- α-dilithium oxide, Se_Li center, substituted fraction x = 1/16: r2SCAN+rVV10 ΔE_sub 5.51 eV
- Ti₉In₃O₂ (P-3m1, #164), Nb_Ti center (13-fold site), substituted fraction x = 1/18: r2SCAN+SOC electronic density of states near the Fermi level (within about 0.4 eV) 0.885 states/eV per atom
- Ti₂PdN (P6₃/mmc, #194), (11-20) facet, slab thickness = 5.9 Å: HSE06 vacuum work function 3.36 eV
- Zr2AlSi2 (C2/c): r2SCAN+SOC electronic density of states near the Fermi level (within about 0.2 eV) 0.426 states/eV per atom